DFT results

r2SCAN predicts that CsVBr$_{3}$ [P6$_{3}$/mmc] (remark: not the ground state) has a computed widest band gap in the vicinity of the Fermi level of 1.756 eV and a computed E$_{LUMO}$ − E$_{HOMO}$ of 1.756 eV.
PBE+U gives a (101) film of CuO (about 8 Å thick, with Se for the outermost O) a total magnetic moment per atom of 0.12 Bohr magnetons per atom.
PET-MAD-S 1.6+D3(BJ) (machine-learned potential) predicts that ordered InTe$_{0.5}$Se$_{0.25}$S$_{0.25}$ [Cm] has a lowest zone-centre optic mode frequency (negative when imaginary) of 36.48 1/cm.
PBEsol gives Si$_{6}$Ge$_{5}$C [P1] a volume per atom of 19.1 Å³ per atom.
rev-vdW-DF2 gives the (010) surface of TiVSi4 [P2/c] (16.9 Å film) (remark: doubtful: it includes the strain energy of another functional's geometry) a surface energy γ of 2.16 J/m^2.
LDA predicts that NiO$_{8}$ICl [R3] (remark: doubtful) has an electron effective mass m* of 4.92 mₑ.
vdW-DF-C09 predicts that a nanosheet of PtNiO$_{4}$ [C2/m] (1 layer) has a valence band maximum below the vacuum level of 7.49 eV.
PBEsol gives cobalt monoboride (CoB) [Cmcm] a computed energy gap of 0.00 eV. In experiments on CoB (Pnma), the band gap is 0 eV (a metal, no gap).
PBEsol gives Ta$_{3}$Ge$_{5}$Si [C2] a ΔE$_{f}$ of -0.36 eV per atom.
PET-MAD-S 1.6 (machine-learned potential) predicts that the (11-20) surface of α-molybdenum diboride (7.6 Å film) has a surface energy γ of 2.04 J/m^2.
r2SCAN+rVV10 predicts that the (0001) surface of trigonal tellurium [P3$_{2}$21] (15.9 Å film) has a computed energy gap of 0.00 eV. In experiments on bulk Te (hexagonal, P3121), the band gap is 0.33 eV.
MACE-MPA-0 (machine-learned potential) predicts that the (001) surface of palladium diantimonide (PdSb$_{2}$) [C2/c] (6.0 Å film) has a surface energy γ of 0.54 J/m^2.
PBEsol gives O substituting for As (site 4 of 4) in Ga5AlAs6 [R3] (1 in 12) (remark: doubtful: the moment doesn't fit the electron count, so bands are partly filled on this k-mesh) a computed E$_{LUMO}$ − E$_{HOMO}$ of 0.000 eV.
PBE+D3(BJ) gives the (100) surface of alpha-cristobalite silicon dioxide [P4$_{3}$2$_{1}$2] (7.5 Å film) (remark: doubtful: it includes the strain energy of another functional's geometry) a surface energy γ of 0.61 J/m^2. When SiO2 (phase not stated) is measured, the mean surface energy is 0.3 J/m².
PBEsol0 gives delafossite LaCuO$_{2}$ [R-3m] a computed widest band gap in the vicinity of the Fermi level of 4.643 eV and a computed E$_{LUMO}$ − E$_{HOMO}$ of 4.643 eV.
LDA gives the point defect Si$_{P}$ (site 2 of 2) in Lu$_{4}$P$_{2}$S$_{3}$ [P-6m2] (1 in 6) (remark: doubtful) a M$_{tot}$ per cell of 0.406 μ_B and a max. atomic spin moment m$_{s}$ of 0.055 μ_B.